Simulation summary

Compound; Theory; Remark; Electronic reaction energy ΔEr [eV]; ΔrG at 200 °C, pi = 1 bar for every gas [eV]; ΔrG at 300 °C, pi = 1 bar for every gas [eV]; ΔrG at 400 °C, pi = 1 bar for every gas [eV]
reaction Ti(CH3)2Cp2(g) + 5 Al(CH3)3(g) + 17/2 H2(g) → Al3Ti(s) + 2 AlCp(g) + 17 CH4(g); rev-vdW-DF2; this method missed its lab check, putting depositions too far uphill; -9.66; -9.81; -10.11; -10.34